DFT results

r2SCAN predicts that NaAg2CuHf2O6 in C2/m has a modulus of rigidity of 34 GPa and a tensile modulus of 92 GPa.
r2SCAN+rVV10 gives LiAcMo6Se6S2 in P-1 a magnetic moment of 0.00 μB/atom.
RPBE gives a (10-10)-oriented Ti2W2C3N surface in P6_3/mmc a RPBE-calculated nitrogen adsorption energy ΔE_N* of -0.59 eV.
r2SCAN gives Nb2Ni8InBi2 in I4/mmm an E_form of -0.13 eV/atom.
HSE06 predicts that GdLuScH3O3 in Imm2 has a computed band-gap energy of 4.30 eV.
B3LYP gives PrCu16Zn7AlGe7S32 in P1 an average volume per atom of 20.2 Å^3/atom.
r2SCAN predicts that the V-Mn-Au compound VMnAu2 in P4mm has a magnetic moment of 0.26 μB/atom.
r2SCAN predicts that the (101) surface of Ti4WC4N in C2/m has a work function φ of 3.59 eV.
r2SCAN predicts that Zr2Pt2InSb (zirconium platinum indium antimonide) in P-4m2 has an average volume per atom of 21.7 Å^3/atom.
r2SCAN gives Cu3Sc2AlO6 (copper scandium aluminum oxide) in R-3c a smallest principal value of the conduction-band effective mass tensor of 1.57 m₀, a largest principal value of the conduction-band effective mass tensor of 3.56 m₀, a CB to CB+1 separation ΔE at the CBM k-point of 0.04 eV, a minimum CB to CB+1 separation ΔE_min around the CBM of 0.00 eV, a magnitude of the exchange splitting of the conduction band edge of 0.00 eV and a minimum eigenvalue of the hole effective-mass tensor of 2.77 m₀.
PBEsol gives the Y-Tc-Ir compound Y2Tc3Ir in P6_3/mmc a modulus of rigidity of 61 GPa and a tensile modulus of 166 GPa.
r2SCAN predicts that the Y-Sn compound YSn3 in Amm2 has a density ρ of 6.83 g/cm³, an energy above the convex hull of competing phases of 118 meV/atom and a N(EF) of 0.45 per eV per atom.
r2SCAN gives Ca2CoSi in P4/nmm a modulus of rigidity of 26 GPa and a tensile modulus of 62 GPa.
r2SCAN predicts that a (111)-oriented BaSrMgMoO6 surface in F-43m has a surface energy of 1.30 J m-2.
r2SCAN gives La2IrO6 (lanthanum iridium oxide) in P2_12_12_1 an average volume per atom of 14.8 Å^3/atom.
r2SCAN+rVV10 predicts that Pd3BiSbTe2 in P3m1 has an average volume per atom of 22.9 Å^3/atom.
PBE0 predicts that Ga3F8 (gallium fluoride) in C2/c has a magnetic moment of 0.00 μB/atom.
r2SCAN+rVV10 gives LaV2ReO10 (lanthanum vanadium rhenium oxide) in I4/m a density ρ of 3.65 g/cm³, an energy above the convex hull of competing phases of 26 meV/atom and a cohesive energy of the solid of 6.17 eV/atom.
r2SCAN gives ScRu2Ga in P4/mmm a bulk modulus K of 184 GPa.
r2SCAN gives Ta2WO8 (tantalum tungsten oxide) in Cmmm an E_form of -2.79 eV/atom.
r2SCAN gives the (10-10) face of Th-Fe-Hg compound ThFe3Hg2 in P6/mmm (remark: perhaps lowered by a distortion) a surface energy of 1.06 J m-2.
r2SCAN gives MgNiInTaO6 in R3 an E_form of -2.38 eV/atom.
r2SCAN predicts that Tl2Zn3Se4 (thallium zinc selenide) in Ibam has an E_form of -0.67 eV/atom.
r2SCAN predicts that K2ZrO2(O2) in Pbcn has a density ρ of 3.34 g/cm³, an energy above the convex hull of competing phases of 42 meV/atom and a cohesive energy of the solid of 4.99 eV/atom.
LDA gives Sc5Pd4Pt5ZnSn4 in I-4 an E_form of -0.96 eV/atom.
HSE06 predicts that scandium sesquitelluride in R-3c has a computed Eg^dir of 1.11 eV and a computed electronic band gap Eg with SOC included of 0.71 eV.
r2SCAN gives stannous telluride in Pnma a density ρ of 6.19 g/cm³, an energy above the convex hull of competing phases of 25 meV/atom and a cohesive energy of the solid of 3.00 eV/atom. As measured, SnTe (Fm-3m) has a cohesive energy of 568 kJ/mol (heats of formation). As measured, SnTe (rock salt, Fm-3m) has a density of 6.4 g/cm³ (300 K).
r2SCAN predicts that a neutral Ni vacancy in Ni3Pt7 in C2/m (Ni-rich) has a defect formation enthalpy ΔHf of 1.00 eV.
r2SCAN gives the (102) face of ZnBe3Te4 (zinc beryllium telluride) in I-42m a surface energy of 0.40 J m-2.
HSE06 predicts that KAl11O16(OH)2 in R-3m has a computed band-gap energy of 6.39 eV.
r2SCAN predicts that MgScVO4 (magnesium scandium vanadium oxide) in P4_122 has a bulk modulus K of 165 GPa.
PBEsol gives Ta3AsS6 in P6_3/mcm a magnetic moment of 0.00 μB/atom.